Computed values

1. hexagonal zirconium lead oxide Zr2PbO3 (space group P-6m2, #187): PW91 density of states within about 0.2 eV of the Fermi level 0.555 states/eV per atom
2. ZrScInC (space group P-6m2): PBEsol density of states within about 0.2 eV of the Fermi level 0.615 states/eV per atom
3. cubic Fe (space group Im-3m, #229), initial structure: BCC: PBE density of states within about 0.2 eV of the Fermi level 0.915 states/eV per atom, mean Fermi velocity 4.397 10⁵ m/s, spin polarisation near the Fermi level 40.40 %, largest spin moment on one atom 2.050 μB; vs experimental value: ordered moment = 2.22 μB (bcc, for Fe, polarised neutron diffraction)
4. hexagonal tantalum molybdenum selenide TaMoSe4 (space group P-6m2, #187): LDA density of states within about 0.2 eV of the Fermi level 0.441 states/eV per atom
5. hexagonal tungsten tantalum sulfide WTaS4 (space group P-6m2, #187): r²SCAN density of states within about 0.2 eV of the Fermi level 0.374 states/eV per atom
6. rocksalt TiN (space group Fm-3m, #225): WC density of states within about 0.2 eV of the Fermi level 0.402 states/eV per atom, mean Fermi velocity 7.357 10⁵ m/s
7. hexagonal Pt6GeSi2 (space group P-6, #174), under uniaxial strain of +1% in the [0001] direction: PBEsol density of states within about 0.2 eV of the Fermi level 0.206 states/eV per atom, energy relative to the unstrained cell 0.384 meV/atom, uniaxial stress, positive in tension 0.899 GPa
8. A15 Nb3Sn (space group Pm-3n): PBEsol density of states within about 0.2 eV of the Fermi level 1.448 states/eV per atom
9. Pt4GeSn (space group P-6m2): r²SCAN density of states within about 0.2 eV of the Fermi level 0.522 states/eV per atom
10. trigonal TaSiC2 (space group P3m1, #156): WC density of states within about 0.2 eV of the Fermi level 0.224 states/eV per atom
11. orthorhombic scandium tantalum gallium arsenide Sc2Ta2GaAs (space group F222, #22), under biaxial strain of +1.6% in the (010) plane: PBE (remark: doubtful) density of states within about 0.2 eV of the Fermi level 0.384 states/eV per atom
12. orthorhombic Ta-W compound TaW (space group Cmmm, #65): LDA density of states within about 0.2 eV of the Fermi level 0.663 states/eV per atom, mean Fermi velocity 7.080 10⁵ m/s
13. trigonal TaW2CN2 (space group P3m1, #156): WC density of states within about 0.2 eV of the Fermi level 0.311 states/eV per atom
14. monoclinic ordered Sn0.3Ge0.4Si0.3 (space group Cm, #8): optB88-vdW density of states within about 0.2 eV of the Fermi level 0.061 states/eV per atom
15. rhombohedral tin titanium carbide SnTiC2 (space group R-3m, #166), under biaxial strain of -3.6% in the (0001) plane: PW91 density of states within about 0.2 eV of the Fermi level 0.240 states/eV per atom, mean Fermi velocity 5.140 10⁵ m/s
16. LiCu2P2 (space group I4/mmm), +2.4% uniaxial strain along [001], other dimensions held: PBEsol density of states within about 0.2 eV of the Fermi level 0.198 states/eV per atom